DFT results

Compound, Symmetry, Case, Method, Remark, Result
Ta3Mo5, No. 160, -, rVV10, -, density of states N(E) averaged over approximately EF ± 0.4 eV 0.588 states/eV per atom
(100)-oriented SrRh2Zn2 surface, No. 139, film thickness 10.6 Å, HSE, doubtful: it includes the strain energy of another functional's geometry, surface formation energy 1.14 J/m^2
TaSn3S2Se6, No. 156, "neutral Ta vacancy defect, 48-atom supercell", DFT-LDA, -, density of states N(E) averaged over approximately EF ± 0.4 eV 0.252 states/eV per atom
Sr3MgO, No. 221, -, GGA-PBEsol, -, density of states N(E) averaged over approximately EF ± 0.4 eV 0.715 states/eV per atom
Mo3VS7Te, No. 6, "Br replacing S (site 7 of 7), site fraction 1/14", r²SCAN+D3(BJ), -, cell parameter a 5.571 Å; b-axis lattice constant 3.222 Å; unit cell dimension c 12.59 Å; mean dopant–neighbour distance over the 3 closest atoms 2.576 Å; ΔV_atom/V_atom 1.783 %
Pb3Sn3Se2Te4, Cm, "In substituting for Pb (site 1 of 3), 1 in 9", r²SCAN, -, cell parameter a 15.04 Å; b-axis lattice constant 4.466 Å; unit cell dimension c 12.78 Å; mean dopant–neighbour distance over the 6 closest atoms 3.210 Å; ΔV_atom/V_atom -1.835 %
ScRh2Si, No. 139, -, mBEEF, doubtful: it includes the strain energy of another functional's geometry, formation energy from the elements -1.00 eV per atom
Sr2Pd, -, "(001) slab, approximately 10 Å thick, with La on the outermost Sr sites", GGA-PBEsol, -, density of states N(E) averaged over approximately EF ± 0.2 eV 0.931 states/eV per atom
Zr3Ru4Ga, No. 166, "Si replacing Ga, site fraction 1/4", rev-vdW-DF2, -, density of states N(E) averaged over approximately EF ± 0.4 eV 0.362 states/eV per atom
Co17Sb, No. 187, well-separated dopants, GGA-PBEsol, doubtful, net spin magnetic moment per cell 50.38 Bohr magnetons
Zr2Sn, No. 139, "neutral Zr interstitial, 27-atom supercell, Sn-rich conditions", HSE, doubtful: it includes the strain energy of another functional's geometry, defect formation enthalpy ΔHf 6.07 eV
Mg2Ga2Al3, C2/m, "(010) surface, 10.1 Å film", HSE, doubtful, density of states N(E) averaged over approximately EF ± 0.2 eV 0.331 states/eV per atom
GaAlNP, No. 8, "neutral Ga vacancy defect (next to 2 N), 36-atom supercell, elemental reference states", GGA-PBEsol, -, defect formation enthalpy ΔHf 2.90 eV
TaMo, No. 139, -, r²SCAN+SOC, -, density of states N(E) averaged over approximately EF ± 0.2 eV 0.600 states/eV per atom
(11-20)-oriented RbMgRhCl6 surface, No. 149, film thickness 9.4 Å, r²SCAN, -, ionization energy 6.93 eV
BaIrNiSi2, No. 119, "Co replacing Ni, site fraction 1/5", DFT-LDA, doubtful: it includes the strain energy of another functional's geometry, substitutional energy -0.15 eV